DFT results

With DFT-r2SCAN, we obtain for Ba₃NiTa₂O₉ (P3̄m1) a theoretical band-gap energy of 3.15 eV.